DFT results

1. orthorhombic PbThTe3(110) surface (Fddd): r2SCAN surface energy 0.25 J/m²
2. Mg4P6N12S (I-43m), (321) surface: r2SCAN (remark: may be polar) surface energy 2.24 J/m²
3. Zr3BeB5 (P-62m), (10-10) surface: r2SCAN surface energy 3.37 J/m²
4. tetragonal MgGaAlO4(210) surface (P4_122): r2SCAN surface energy 1.85 J/m²